DFT results

Task: estimate the r2SCAN result for KLiSe (P4/nmm, tetragonal).
Answer: E_form -1.4 eV per atom

Task: estimate the HSE06 result for Sc3ZrRu4 (C2/m, monoclinic) (remark: doubtful: it includes the strain energy of another functional's geometry).
Answer: E_form -0.8 eV per atom